MgCdO2 [Cm], at 600 K
functional: r2SCAN
a-axis phonon thermal conductivity κ_ph: 4.8 W m-1 K-1
κ_L along b: 9.4 W m-1 K-1
κ_L along c: 5.5 W m-1 K-1

HfS2 [Fd-3m], at 600 K
functional: r2SCAN
lattice component of thermal conductivity (κ_l): 2.4 W m-1 K-1
lattice thermal conductivity κ_pure of isotopically pure material: 2.4 W m-1 K-1
lattice thermal conductivity of a polycrystal with 100 nm grains: 1.6 W m-1 K-1
thermal diffusivity α (lattice only): 1.4 mm²/s
isochoric heat capacity per unit volume: 1.74 MJ/(m³ K)
heat-capacity-weighted phonon–phonon linewidth in per cent of frequency: 5.9

AuF [Pnma, No. 62], at 300 K
functional: r²SCAN+rVV10
a-axis phonon thermal conductivity κ_ph: 2.5 W m-1 K-1
κ_L along b: 24 W m-1 K-1
κ_L along c: 2.2 W m-1 K-1

MgGa2TeO6 [C2/c], at 600 K
functional: r2SCAN
a-axis phonon thermal conductivity κ_ph: 3.6 W m-1 K-1
κ_L along b: 3.0 W m-1 K-1
κ_L along c: 4.5 W m-1 K-1